First-principles data

| Crystal | Space group | System | Theory | Remark | E_surf [J/m²] | lab value |
|---|---|---|---|---|---|---|
| intermetallic Be3Ni | I4/mmm | (100) facet, 7.8 Å film | PBEsol | - | 2.54 | - |
| Al2 As1 P1 | R3m | (11-20) facet, 7.9 Å film | LDA | doubtful: it includes the strain energy of another functional's geometry | 1.02 | - |
| Au1 Ga1 S1 Te1 | R3m | (11-20) facet, 8.5 Å film | WC | doubtful: it includes the strain energy of another functional's geometry | 0.17 | - |
| AlCu | C2/m | (100) surface, 11.3 Å film | r2SCAN+D3(BJ) | doubtful: it includes the strain energy of another functional's geometry | 1.77 | - |
| intermetallic Fe4CoNi2 | R-3m | (0001) facet, 17.2 Å film | PET-OMat-S (machine-learned potential) | - | 2.18 | - |
| NbP (niobium phosphide) | P-6m2 | (11-20) facet, 10.0 Å film | LDA | doubtful: it includes the strain energy of another functional's geometry | 2.66 | - |
| intermetallic TaNb3Mo2 | P-3m1 | (11-20) facet, 4.6 Å film | SevenNet-0 (machine-learned potential) | - | 2.41 | - |
| Ni2Cu3 | R-3m | (10-11) surface, 4.3 Å film | PBE | doubtful: it includes the strain energy of another functional's geometry | 1.91 | - |
| Fe | Fm-3m | (001) facet, 13.6 Å film | r2SCAN | doubtful | 3.71 | Fe (phase not stated): mean surface energy 2.1 J/m² (generally measured just below melting point) |
| LaTaO4 (lanthanum tantalum oxide) | P2/c | (010) facet, 5.7 Å film | MACE-MPA-0 (machine-learned potential) | - | 0.52 | - |
| intermetallic CoCu | C2/m | (100) facet, 16.2 Å film | vdW-DF-cx | doubtful: it includes the strain energy of another functional's geometry | 2.44 | - |
| PdCd3 | Pm-3m | (111) surface, 7.2 Å film | MACE-MPA-0 (machine-learned potential) | - | 0.55 | - |
| hexagonal close-packed Mn | - | (0001) facet, 12.0 Å film | LDA | doubtful | 3.40 | - |
| intermetallic YPb3 | Pm-3m | (111) facet, 14.1 Å film | PBE | - | 0.40 | - |
| NiAs-type SnCu | P63/mmc | (10-10) facet, 7.1 Å film | PET-OMAD-S (machine-learned potential) | - | 0.88 | - |
| CoNiGe2 | Pmn21 | (100) surface, 5.1 Å film | PBE | - | 1.56 | - |
| As1 Nb2 P1 | Imm2 | (010) facet, 3.4 Å film | PBEsol | - | 2.12 | - |
| ZrTiSi4 (zirconium titanium silicide) | Amm2 | (010) facet, 7.2 Å film | LDA | doubtful: it includes the strain energy of another functional's geometry | 2.28 | - |
| S1 Se2 Te2 Zn5 | R3m | (11-20) facet, 6.2 Å film | PBE | - | 0.26 | - |
| WZ InP | - | (10-10) facet, 14.4 Å film | PBE | - | 0.52 | InP (F-43m): surface energy 0.86 J/m² (single crystal, (110) face, indentation bend fracture) |
| α-quartz GeO2 | P3121 | (0001) surface, 5.8 Å film | r2SCAN | doubtful: it includes the strain energy of another functional's geometry | 1.86 | - |
| Ge2 Hf1 Si2 Ti1 | F222 | (110) facet, 4.3 Å film | PET-OMat-S (machine-learned potential) | - | 1.07 | - |
| Hf3C2N | Immm | (010) surface, 9.1 Å film | PBEsol | - | 1.86 | - |
| fcc Hf | - | (110) facet, 18.7 Å film | CHGNet 0.3.0 (machine-learned potential) | - | 1.51 | - |